Computed values

Task: estimate the BLYP result for Co2 Mn1 Ta1 (P4/mmm) (two-up, one-down spin sequence).
Answer: maximum spin magnetic moment on a single atom 1.696 μB

Q: What does sX-LDA give for Ba3 Fe1 O9 Sn2 (P-3m1) (pressure: 5 GPa)?
A: The maximum spin magnetic moment on a single atom is 4.436 μB.

Task: estimate the WC result for LiMnBiO (Pmma).
Answer: maximum spin magnetic moment on a single atom 2.575 μB

Task: estimate the revTPSS result for Fe1 Mn1 (Pm-3m) (remark: doubtful: the result may owe much to the strain of another method's geometry).
Answer: maximum spin magnetic moment on a single atom 2.063 μB